r2SCAN ΔSCF on r2SCAN+rVV10 geometries predicts that a surface Hf atom (bonded to 6 O, and to F of the adsorbate; 1.2 Å below the adsorbate-free surface's top heavy atom) beside intact adsorbed hexafluoroacetylacetone (enol) on hydroxylated monoclinic HfO2(001) surface (7.6 bridging OH/nm²) (coverage 0.95 per nm²) (remark: its lab check passed, but had no case like this; its calibration, in a metal, may not carry over; at best metastable, as a reacted form is lower; less sure for a transition metal in a compound) has a Hf 4f7/2 binding energy (referenced to the vacuum level of the adsorbate-free surface, calibrated to one measured line) of 21.91 eV.